DFT results

densified vitreous SiO2, reaction Si-O + HF → Si-F + H-O of one molecule with one Si-O bond, single typical site: bond length 1.63 Å, Si under attack with 4 O neighbors, departing O with 2 Si neighbors and a bond angle of 131° by rev-vdW-DF2 on r2SCAN+rVV10 geometries (remark: barely checked against measurements; the glass is a bond-switching model; probably about 0.2 eV too low, to judge by coupled cluster on molecules; the highest of 2 saddles) -> saddle-point energy (isolated molecule + pristine glass taken as zero) 1.13 eV, activation energy relative to the molecule's lowest-energy state next to the bond 1.38 eV
pristine Ru(0001), reaction [C4H7O]* + Ru(dmbd)(CO)3 → [C4H7O]Ru(dmbd)(CO)2* + CO (Ru(dmbd)(CO)3 = tricarbonyl(2,3-dimethylbutadiene)ruthenium) at a full inhibitor layer of butanal (bound by butanal → C4H7O* + ½ H2; 3.8 per nm²), less one molecule per cell,, surface cell area 1.57 nm² by r2SCAN+rVV10 (remark: not checked against measurements; a spectator ligand has slipped on or left its metal) -> transition-state energy relative to the separated reactants -0.29 eV, activation barrier from the adsorbed state 0.92 eV, energy change of reaction from isolated reactants to adsorbed products -0.42 eV